{"formula": "Ta2N", "sg": "P-31m", "case": "interstitial He, another low site, He next to 4 Ta and 1 N, 1.72 Å from the nearest ideal Ta site", "xc": "r²SCAN", "shortest helium-tantalum distance [Å]": 1.87, "shortest helium-nitrogen distance [Å]": 2.35}